DFT results

Compound & Space group & Case & Theory & Mean interatomic distance between barium and its 4 nearest neighbouring atoms [angstrom] & Mean interatomic distance between strontium and its 4 nearest neighbouring atoms [angstrom] \\
\hline
BaSrZn₂N₂F₂ & P2₁/m & superlattice with a 2 + 2 repeat & DFT-PBE & 2.602 & 2.427 \\